compound & case & theory & remark & result \\
\hline
clean iridium (111) surface & ordered monolayer of the phosphonic acid C7H9O3P (R-PO(OH)2 → RPO3H* + ½ H2, R = benzyl), 4.49 molecules/nm², 2 per cell & BEEF-vdW on rev-vdW-DF2 geometries & not checked against measurements; a thicker slab probably binds a little more strongly & reaction energy per molecule relative to the uncoated surface and gas-phase molecules (negative = favorable) -0.68 eV \\
bare rutile SnO2(110) & ordered monolayer of the carboxylic acid C7H6O2 (R-COOH → RCOO* + H*, R = phenyl, H* on a surface anion), 4.66 molecules per nm², 2 per cell & rev-vdW-DF2 & not checked against measurements; sensitive to the slab's thickness & reaction energy per molecule relative to the uncoated surface and gas-phase molecules (negative = favorable) -2.25 eV; monolayer formation energy per unit area from the uncoated surface and the gas (negative if favourable) -10.5 eV/nm² \\